| Formula | Symmetry | Case | Functional | Remark | Result |
|---|---|---|---|---|---|
| R-3m RbLuO2(0001) on Fd-3m Ge(111) | - | - | r²SCAN+rVV10 with HSE06 band edges | - | valence band offset of RbLuO2 with respect to Ge -1.05 eV; conduction band offset of RbLuO2 with respect to Ge 3.45 eV |
| YTe3 homobilayer | - | - | r²SCAN+rVV10 | this method failed a lab check: work of separation | work of separation 0.375 J/m^2 |
| Ta2C (01-11) on an InGaSb2 (100) [zincblende (110)] substrate | - | - | r²SCAN+rVV10 | this method failed a lab check: work of separation | work of separation 1.77 J/m^2 |
| Nb (100) on a Hf5Te4 (110) substrate | - | - | r²SCAN+rVV10 | - | work of separation 2.12 J/m^2; minimum interfacial distance 2.72 Å; contact potential difference Φ(Nb) − Φ(Hf5Te4) 0.107 eV |
| interface of ZnxCd1−xSe (x = 0.1875) with Hg0.4375Cd0.5Mg0.0625Se on a (001) Zn0.125Cd0.875Se substrate | - | - | HSE06 + SOC | - | conduction band offset of Hg0.4375Cd0.5Mg0.0625Se with respect to Zn0.1875Cd0.8125Se -0.544 eV; valence band offset of Zn0.1875Cd0.8125Se with respect to Hg0.4375Cd0.5Mg0.0625Se -0.233 eV; theoretical band gap E_g of Zn0.1875Cd0.8125Se 1.48 eV; theoretical band gap E_g of Hg0.4375Cd0.5Mg0.0625Se 0.701 eV |
| AlAsSeZn | #31 | partner: Ag(001), face: (1 0 0) | r²SCAN+rVV10 | - | r2SCAN+rVV10 work of adhesion W_ad with Ag(001) 0.95 J/m^2; wetting ratio with the silver (001) surface calculated using r2SCAN with the rVV10 van der Waals correction 0.37; excess energy per unit area of the interface with silver (001) at the r²SCAN+rVV10 level 1.09 J/m^2 |
| LuN (100) on an AlP (100) substrate | - | - | r²SCAN+rVV10 | - | work of separation 1.71 J/m^2; minimum interfacial distance 1.87 Å; interface dipole potential step ΔV -1.88 eV |
| 4H-SiC covered by a-Mg2Nb2O7 | - | - | dielectric-dependent PBE0 | a learned potential made the glass | theoretical band gap of the dielectric 5.68 eV |
| K (111) on a Na3As (0001) substrate | - | - | r²SCAN+rVV10 | this method failed a lab check: work of separation | work of separation 0.291 J/m^2 |
| Fddd Sc2Se3(001) on Pm-3m SrTiO3(110) | - | - | r²SCAN+rVV10 | - | work of separation 1.33 J/m^2; minimum interfacial distance 1.91 Å; interface dipole potential step ΔV 0.0756 eV |
| ZrSi2 (010) contact on CaZrO3 (010) | - | - | r²SCAN+rVV10 with HSE06 band edges | this method failed a lab check: a barrier's change between two metals on one substrate | Φ_Bn 1.43 eV; Φ_Bp 4.20 eV |
| Ti5Si3 on a Ga2AsSb (001) substrate | - | - | DFT (r2SCAN) | - | interfacial energy σ 0.485 J/m^2 |